Simulation summary

With DFT (PBE), we obtain for MoReS2Te2 in Imm2 (+2% biaxial strain in the (001) plane) a density of states within about 0.4 eV of the Fermi energy of 0.398 states/eV per atom.
With DFT (LDA), we obtain for Sn₂Si₄C₅Ge in Pm, No. 6 (-1.2% uniaxial strain along [100]) a density of states within about 0.4 eV of the Fermi energy of 0.097 states/eV per atom.
Calculations on SrZrRu₆Si₄ in P6/mmm, No. 191 (at 4 GPa) with DFT (PBE) yield a density of states within about 0.4 eV of the Fermi energy of 0.822 states/eV per atom.
With PW91, we obtain for WS₂ in P2₁/c, No. 14 (-1% uniaxial strain along [001]) a density of states within about 0.4 eV of the Fermi energy of 0.253 states/eV per atom.
Calculations on Ti₂V₄TaNbSi₈ in Amm2, No. 38 with DFT (LDA) yield a density of states within about 0.4 eV of the Fermi energy of 0.624 states/eV per atom.
Calculations on RhPtO₄ in Pmmm, No. 47 with DFT (PBEsol) yield a density of states within about 0.4 eV of the Fermi energy of 0.585 states/eV per atom.
Calculations on BaPbFeBiO₆ in F4̄3m, No. 216 (no spin) with DFT (LDA) (remark: doubtful) yield a density of states within about 0.4 eV of the Fermi energy of 0.839 states/eV per atom.
With DFT (PBE), we obtain for Hf2ZrTaO8 in Amm2 (remark: doubtful: the average over energy may be far from the value at the Fermi level itself, and can even change the other way) a density of states within about 0.4 eV of the Fermi energy of 0.326 states/eV per atom.
Calculations on MoMn₃O₈ in P2/m, No. 10 (-1% biaxial strain in the (001) plane) with DFT (PBE) yield a density of states within about 0.4 eV of the Fermi energy of 0.355 states/eV per atom, a spin polarisation of the electronic states near the Fermi level of -7.29 %, a maximum atom-resolved spin moment of 2.288 μB, a strain energy E_s of 2.122 meV atom⁻¹ and a ⟨σ_∥⟩ (tension positive) of -3.031 GPa.
Calculations on Ta₂Nb₂ZrMoN₆ in P6̄, No. 174 (on the lattice of Ta2Nb2VMoN6) with DFT (r2SCAN) yield a density of states within about 0.4 eV of the Fermi energy of 0.108 states/eV per atom.
With DFT (LDA), we obtain for Li₄Mn₃NiO₈ in R3̄m, No. 166 (remark: not the ground state; doubtful) a density of states within about 0.4 eV of the Fermi energy of 0.313 states/eV per atom and a spin polarisation of the electronic states near the Fermi level of -86.37 %.
With DFT (LDA), we obtain for TiNbN2 in C2/m a density of states within about 0.4 eV of the Fermi energy of 0.420 states/eV per atom, a G_H of 179.8 GPa and a VRH-averaged elastic modulus E of 457.4 GPa.